Compound  System  Theory  Remark  ΔE_uptake of the ligand [eV]
β-ZrF4(100) with one added ZrF4 unit  reaction Zr(tfac)2* + F* + Htfac(g) → Zr(tfac)3* + HF(g) (tfac = trifluoroacetylacetonate) at the added Zr atom (originally bonded to 6 F), 1.54 nm² cell  HSE06-D3(BJ)//r2SCAN+rVV10  not checked against measurements; crowded by its periodic images  0.00
α-AlF3(01-12) with a single AlF3 ad-unit  reaction Al* + F* + CH3COOH(g) → Al(CH3COO)* + HF(g) at the added Al atom (originally bonded to 5 F), 1.92 nm² cell  r2SCAN+rVV10  not checked against measurements; a state may be metastable  -0.46